We ran r²SCAN on Y6CN2S2 (space group C2/m) and found that its interstitial electron count per f.u. is 0.43.